First-principles data

CuAlGeSe4 (I-4) / r²SCAN (remark: signs depend on the cell's orientation) / second-harmonic coefficient (d14): 45.0 pm/V / second-harmonic coefficient (d31): 2.40 pm/V
junitoite (CaZn2Si2O7·H2O) / r²SCAN (remark: signs depend on the cell's orientation) / second-harmonic coefficient (d31): 0.43 pm/V / second-harmonic coefficient (d32): -0.28 pm/V / second-harmonic coefficient (d33): -0.16 pm/V
InAlP2S8 (P222) / r²SCAN (remark: signs depend on the cell's orientation) / second-harmonic coefficient (d14): 2.79 pm/V
NbSeO5 (P1) / r²SCAN (remark: signs depend on the cell's orientation) / second-harmonic coefficient (d33): -6.18 pm/V / second-harmonic coefficient (d23): -5.53 pm/V / second-harmonic coefficient (d13): -5.27 pm/V / second-harmonic coefficient (d22): -5.08 pm/V / second-harmonic coefficient (d11): -2.61 pm/V / second-harmonic coefficient (d32): -2.27 pm/V
AgGaTeSe (I2_12_12_1) / r²SCAN (remark: signs depend on the cell's orientation) / second-harmonic coefficient (d14): 82.4 pm/V
Ba8ZrTi7O24 (I4mm) / r²SCAN (remark: signs depend on the cell's orientation) / second-harmonic coefficient (d31): -8.95 pm/V / second-harmonic coefficient (d33): -7.86 pm/V
Hf2TiPd4Sb4 (I-42m) / r²SCAN (remark: signs depend on the cell's orientation) / second-harmonic coefficient (d14): -140 pm/V
C4H12AgNS5 (Cc) / r²SCAN (remark: signs depend on the cell's orientation) / second-harmonic coefficient (d33): 9.94 pm/V / second-harmonic coefficient (d13): -8.05 pm/V / second-harmonic coefficient (d11): -3.88 pm/V / second-harmonic coefficient (d31): 3.79 pm/V / second-harmonic coefficient (d12): -2.21 pm/V / second-harmonic coefficient (d32): -1.66 pm/V
Ag2ZnSiSe4 (I-4) / r²SCAN (remark: signs depend on the cell's orientation) / second-harmonic coefficient (d14): 27.2 pm/V / second-harmonic coefficient (d31): -6.12 pm/V
Cd2Ge2AsP3 (C2) / r²SCAN (remark: signs depend on the cell's orientation) / second-harmonic coefficient (d23): 129 pm/V / second-harmonic coefficient (d16): -126 pm/V / second-harmonic coefficient (d14): 96.8 pm/V / second-harmonic coefficient (d22): 1.28 pm/V
Ba4Ti11O26 (P1) / r²SCAN (remark: signs depend on the cell's orientation) / second-harmonic coefficient (d22): -1.97 pm/V / second-harmonic coefficient (d33): 1.63 pm/V / second-harmonic coefficient (d32): 1.32 pm/V / second-harmonic coefficient (d31): 1.23 pm/V / second-harmonic coefficient (d11): -0.63 pm/V / second-harmonic coefficient (d16): 0.63 pm/V
Y3AlS6 (Cmc21) / r²SCAN (remark: signs depend on the cell's orientation) / second-harmonic coefficient (d33): -7.01 pm/V / second-harmonic coefficient (d31): 4.21 pm/V / second-harmonic coefficient (d32): 3.99 pm/V
melilite-type Y2Be2SiO7 / r²SCAN (remark: signs depend on the cell's orientation) / second-harmonic coefficient (d14): 0.46 pm/V
Y4Ti2Nb2O15 (Imm2) / r²SCAN (remark: signs depend on the cell's orientation) / second-harmonic coefficient (d33): -10.2 pm/V / second-harmonic coefficient (d31): -4.07 pm/V / second-harmonic coefficient (d32): -2.04 pm/V
AgCuAl2Te4 (I-42m) / r²SCAN (remark: signs depend on the cell's orientation) / second-harmonic coefficient (d14): -39.5 pm/V
BaAu2SnSe3S (P1) / r²SCAN (remark: signs depend on the cell's orientation) / second-harmonic coefficient (d11): 33.9 pm/V / second-harmonic coefficient (d22): 21.1 pm/V / second-harmonic coefficient (d31): 15.1 pm/V / second-harmonic coefficient (d23): -12.6 pm/V / second-harmonic coefficient (d16): -6.91 pm/V / second-harmonic coefficient (d12): -5.90 pm/V
MoTe2 (P-6m2) / r²SCAN (remark: signs depend on the cell's orientation) / second-harmonic coefficient (d22): -8.44 pm/V
Ba2ScInS5 (Cmc21) / r²SCAN (remark: signs depend on the cell's orientation) / second-harmonic coefficient (d31): -9.41 pm/V / second-harmonic coefficient (d33): 2.93 pm/V / second-harmonic coefficient (d32): 1.96 pm/V
ZnBe2Te3 (Cc) / r²SCAN (remark: signs depend on the cell's orientation) / second-harmonic coefficient (d33): 23.0 pm/V / second-harmonic coefficient (d11): -16.7 pm/V / second-harmonic coefficient (d12): 15.9 pm/V / second-harmonic coefficient (d31): -11.3 pm/V / second-harmonic coefficient (d32): -11.1 pm/V / second-harmonic coefficient (d13): 0.33 pm/V
K6MgO4 (P6_3mc) / r²SCAN (remark: signs depend on the cell's orientation) / second-harmonic coefficient (d33): -2.29 pm/V / second-harmonic coefficient (d31): -0.11 pm/V
BaAg2HfSe4 (I222) / r²SCAN (remark: signs depend on the cell's orientation) / second-harmonic coefficient (d14): 16.1 pm/V
InNbTeO5(TeO3) (Pca2_1) / r²SCAN (remark: signs depend on the cell's orientation) / second-harmonic coefficient (d33): 4.57 pm/V / second-harmonic coefficient (d32): 3.16 pm/V / second-harmonic coefficient (d31): 2.88 pm/V
BaAl4Se7 (Pc) / r²SCAN (remark: signs depend on the cell's orientation) / second-harmonic coefficient (d33): 11.1 pm/V / second-harmonic coefficient (d32): -6.23 pm/V / second-harmonic coefficient (d31): -5.94 pm/V / second-harmonic coefficient (d11): -5.22 pm/V / second-harmonic coefficient (d13): 3.64 pm/V / second-harmonic coefficient (d12): 0.83 pm/V
tetragonal TmAgTe2 / r²SCAN (remark: signs depend on the cell's orientation) / second-harmonic coefficient (d14): -3.26 pm/V
ordered Hf0.875Ti0.125O2 (P1) / r²SCAN (remark: signs depend on the cell's orientation) / second-harmonic coefficient (d12): -5.09 pm/V / second-harmonic coefficient (d23): -4.17 pm/V / second-harmonic coefficient (d13): 3.15 pm/V / second-harmonic coefficient (d16): 2.93 pm/V / second-harmonic coefficient (d11): -2.16 pm/V / second-harmonic coefficient (d22): -1.21 pm/V
ZnMo2O7 (P2_1) / r²SCAN (remark: signs depend on the cell's orientation) / second-harmonic coefficient (d22): 2.72 pm/V / second-harmonic coefficient (d23): -1.34 pm/V / second-harmonic coefficient (d16): 0.60 pm/V / second-harmonic coefficient (d14): 0.31 pm/V
LaPdSbO6 (P312) / r²SCAN (remark: signs depend on the cell's orientation) / second-harmonic coefficient (d22): 11.2 pm/V
Ca3Ga3SbSi2O14 (P321) / r²SCAN (remark: signs depend on the cell's orientation) / second-harmonic coefficient (d11): -1.08 pm/V
GeNb(PO4)3 (R3c) / r²SCAN (remark: signs depend on the cell's orientation) / second-harmonic coefficient (d33): -3.02 pm/V / second-harmonic coefficient (d22): 1.76 pm/V / second-harmonic coefficient (d31): 1.54 pm/V
SrBPO5 (P3121) / r²SCAN (remark: signs depend on the cell's orientation) / second-harmonic coefficient (d11): 0.11 pm/V
ZnGa2Te3S (P1) / r²SCAN (remark: signs depend on the cell's orientation) / second-harmonic coefficient (d31): 6.91 pm/V / second-harmonic coefficient (d12): -6.37 pm/V / second-harmonic coefficient (d23): -6.06 pm/V / second-harmonic coefficient (d33): 0.97 pm/V
BaSrTi2N4 (P4mm) / r²SCAN (remark: signs depend on the cell's orientation) / second-harmonic coefficient (d33): 25.6 pm/V / second-harmonic coefficient (d31): 6.30 pm/V